a 3-atom Rh cluster on bare wurtzite ZnO(10-10), lowest form found, unreacted with the surface by r2SCAN+rVV10 (remark: this method missed its lab check; the intact adatom is only metastable) -> energy per atom to break the cluster up completely into isolated adatoms on the surface 1.17 eV